We ran rev-vdW-DF2 on neutral Mg_In in MgIn2Se4 in R-3m (28-atom simulation cell, with respect to the elemental phases) and found that its defect formation enthalpy ΔHf is -0.62 eV.